Calculated properties

r2SCAN predicts that VFe3O6 (R3, rhombohedral) (remark: not the ground state; doubtful: two programs disagree under PBEsol) has a ΔH_mix relative to Fe2O3 (R-3c) and V2O3 (R-3c) of -191.4 meV/atom. PBEsol predicts that Ni2Ga2Sn (P-3m1) has a wavenumber of the lowest-lying optical phonon at the Brillouin zone centre (negative if imaginary) of 92.12 1/cm. PET-OMAD-S (machine-learned potential) gives γ-molybdenum monocarbide ((10-10) biaxial strain, ε = +3%) an E_strain of 38.00 meV/atom and an average in-plane normal stress (+ tensile, − compressive) of 18.81 GPa. PBEsol predicts that Pb2ZnS3 (Cmcm, orthorhombic) has a volume of 22.8 Å³/atom.